Calculated properties

1. ClN5S5 (space group C2/c): rVV10 calculated widest gap near the Fermi level 1.256 eV, calculated gap between filled and empty levels 1.256 eV
2. Cu5Ge (space group C2/m), (100) surface, 15.3 Å film: r2SCAN meta-GGA calculated band gap 0.00 eV